Calculated properties

According to r²SCAN, Ca replacing Gd (site 2 of 3) in monoclinic gadolinium sesquioxide (1 out of 12) (remark: doubtful: it includes the strain energy of another functional's geometry) has an energy of substitution of 3.62 eV.
At the r²SCAN level, Cu replacing Ag in Ag1 Mg1 Y2 [Fm-3m, cubic] (1 out of 8) shows an energy of substitution of 0.42 eV.
At the SOGGA level, Al replacing Ge (site 3 of 5) in Ge5 S3 Sn1 Te3 [P1, triclinic] (1 out of 10) (remark: doubtful: it includes the strain energy of another functional's geometry) shows an energy of substitution of -0.38 eV.
At the SCAN+rVV10 level, Sc replacing Mg in chalcopyrite magnesium silicon arsenide (1 out of 16) (remark: doubtful: it includes the strain energy of another functional's geometry) shows an energy of substitution of 0.41 eV.
At the SevenNet-l3i5 (machine-learned potential) level, S replacing O in Ba4 In2 O1 [P2_1/m, monoclinic] (1 out of 4) shows an energy of substitution of 1.84 eV.
According to r²SCAN, Pb replacing Ag in Ag1 C1 Ca2 Ir1 [P4/mmm, tetragonal] (1 out of 6) has an energy of substitution of -0.54 eV.
At the r²SCAN+SOC level, Au replacing Mg (next to 2 Ga, 8 Mg and 2 Zn) in Ga1 Mg6 Zn1 [Fmmm, orthorhombic] (1 out of 24) (remark: doubtful: it includes the strain energy of another functional's geometry) shows an energy of substitution of -0.92 eV.
At the r²SCAN+SOC level, Br replacing S in N2 S1 Zr3 [P6_3/mmc, hexagonal] (1 out of 6) shows an energy of substitution of 2.35 eV.
According to MACE-MPA-0 (machine-learned potential), Ni substituting for Co (13-fold site) in Ti5Co3 [P4/mmm] (1 in 12) has an energy of substitution of 0.10 eV.
According to HSE, Ge replacing As in As1 Ca1 Cu1 [P6_3/mmc, hexagonal] (1 out of 8) (remark: doubtful) has an energy of substitution of 1.50 eV.
At the r²SCAN level, Bi replacing Te (site 2 of 3) in S1 Te3 Zn4 [P3m1, trigonal] (1 out of 12) shows an energy of substitution of 2.00 eV.
At the r²SCAN level, Pb replacing Ga in Cu2 Ga2 S3 Te1 [C2, monoclinic] (1 out of 8) shows an energy of substitution of 1.59 eV.
At the optPBE-vdW level, Li replacing Cu in Ag1 Cu4 Gd1 [F-43m, cubic] (1 out of 16) (remark: doubtful: it includes the strain energy of another functional's geometry) shows an energy of substitution of 0.01 eV.
At the HSE level, Ta replacing Zr (site 1 of 2) in Mg1 Sn1 Zr6 [P-6m2, hexagonal] (1 out of 18) shows an energy of substitution of 0.62 eV.
According to HSE, B replacing Si in orthorhombic magnesium silicon nitride (1 out of 8) (remark: doubtful: it includes the strain energy of another functional's geometry) has an energy of substitution of 4.14 eV.
At the mBEEF level, Ge replacing Ga in chalcopyrite copper thiogallate [I-42d, tetragonal] (1 out of 8) (remark: doubtful: it includes the strain energy of another functional's geometry) shows an energy of substitution of 2.12 eV.
According to r²SCAN, Ge replacing Si in Pu1 Ru2 Si2 [I4/mmm, tetragonal] (1 out of 10) (remark: doubtful: it includes the strain energy of another functional's geometry) has an energy of substitution of 0.57 eV.
According to HSE, F replacing O (site 2 of 5) in SiO2 (silicon(IV) oxide) [Cmc2_1, orthorhombic] (1 out of 16) has an energy of substitution of 4.08 eV.
At the GGA-PBEsol level, Mn replacing Cd in As4 Cd2 Ge1 [Pnma, orthorhombic] (1 out of 8) shows an energy of substitution of 0.74 eV.
At the MS-PBEl level, Se replacing Te in Bi1 La2 Te1 [R-3m, rhombohedral] (1 out of 7) (remark: doubtful: it includes the strain energy of another functional's geometry) shows an energy of substitution of -0.51 eV.
According to HSE, Ti substituting for Nb in TaNbRu4Rh2 [P4/mmm] (1 in 4) has an energy of substitution of -0.05 eV.
At the r²SCAN level, Si replacing P in Cu3PS4 (copper(I) tetrathiophosphate) [I-42m, tetragonal] (1 out of 4) shows an energy of substitution of -1.31 eV.
At the AM05 level, Te replacing S in In1 S2 Sc1 [P6_3/mmc, hexagonal] (1 out of 16) (remark: doubtful: it includes the strain energy of another functional's geometry) shows an energy of substitution of 1.38 eV.
At the PET-MAD-S 1.6 (machine-learned potential) level, Au replacing Pd (site 2 of 3) in Ba2 In1 Pd4 Sn3 [C222, orthorhombic] (1 out of 12) shows an energy of substitution of 0.37 eV.